CdBe4S2Se3 in Imm2 by mBEEF => E_form -0.89 eV atom⁻¹